Crystal & Space group & Functional & Direct absorption onset at α = 1 μm⁻¹ [eV] & Calculated absorption threshold measured from the band-gap energy [eV] & Direct absorption onset at α = 10 μm⁻¹ [eV] & α_dir(589 nm) [per μm] & Maximum theoretical PV efficiency for a 0.5-micrometer-thick absorber (direct absorption only) [%] \\
\hline
NaLiPbO3 & C2/m & r2SCAN shifted to the HSE06 gap & 3.20 & 0.40 & 3.63 & 0.00 & 2.7 \\